{"formula": "CoB (cobalt monoboride)", "sg": "Pnma, No. 62", "case": "wavelength: 633, thickness: 10", "xc": "PBEsol", "R(633 nm) [%]": 63, "−ε_1/ε_2 at 633 nm": 0.22, "CIE 1976 lightness (L*)": 81, "a*": 0.00, "color coordinate b*": 10, "chroma C*": 10}
{"formula": "spinel Ni2CoO4", "sg": "Fd-3m", "case": "wavelength: 633, thickness: 10", "xc": "r2SCAN", "R(633 nm) [%]": 30, "−ε_1/ε_2 at 633 nm": 0.00, "CIE 1976 lightness (L*)": 60, "a*": 5, "color coordinate b*": -3, "chroma C*": 5}
{"formula": "GeS4Sb4", "sg": "P-3m1, No. 164", "case": "wavelength: 633, thickness: 10", "xc": "r2SCAN", "R(633 nm) [%]": 55, "−ε_1/ε_2 at 633 nm": 0.00, "CIE 1976 lightness (L*)": 79, "a*": 1, "color coordinate b*": -2, "chroma C*": 2}
{"formula": "intermetallic Sc2CoCuSn2", "sg": "Pmc21, No. 26", "case": "wavelength: 633, thickness: 10", "xc": "r²SCAN+rVV10", "R(633 nm) [%]": 50, "−ε_1/ε_2 at 633 nm": 0.00, "CIE 1976 lightness (L*)": 75, "a*": 0.00, "color coordinate b*": 4, "chroma C*": 4}